[DD-r2SCANH] monoclinic ordered GaTa₀.₂₅Nb₀.₇₅O₄ [C2], uniaxially strained by -3.6% along [001]: calculated bandgap = 5.40 eV